First-principles data

BaSi2S5 (Fd-3m), temperature: 300 | self-consistent phonons (a learned potential corrected by r2SCAN, on DFT's structure as the potential relaxed it when warm) | lowest static phonon frequency in the supercell at room temperature (SCPH, r2SCAN-corrected potential): -6 1/cm | SCPH static frequency of the lowest cell-doubling phonon at room temperature with an r2SCAN-corrected MLIP: -6 1/cm | static frequency of the lowest Γ-point optical phonon at room temperature from SCPH with an r2SCAN-corrected potential: 6 1/cm | lattice anharmonicity σ for thermal plus zero-point displacements at room temperature by SCPH with an r2SCAN-corrected machine-learning force field: 0.22 | equilibrium volume at room temperature (SCPH, r2SCAN-corrected MLIP): 25.71 Å³ per atom | F_vib(300 K, SCPH, r2SCAN-corrected MLIP): -0.3 meV/atom
lanthanum gallium germanide LaGaGe (#156), temperature: 300 | self-consistent phonons (a learned potential corrected by r2SCAN, on DFT's structure as the potential relaxed it when warm) | lowest static phonon frequency in the supercell at room temperature (SCPH, r2SCAN-corrected potential): 41 1/cm | SCPH static frequency of the lowest cell-doubling phonon at room temperature with an r2SCAN-corrected MLIP: 72 1/cm | static frequency of the lowest Γ-point optical phonon at room temperature from SCPH with an r2SCAN-corrected potential: 121 1/cm | lattice anharmonicity σ for thermal plus zero-point displacements at room temperature by SCPH with an r2SCAN-corrected machine-learning force field: 0.19 | equilibrium volume at room temperature (SCPH, r2SCAN-corrected MLIP): 24.00 Å³ per atom | F_vib(300 K, SCPH, r2SCAN-corrected MLIP): -37.1 meV/atom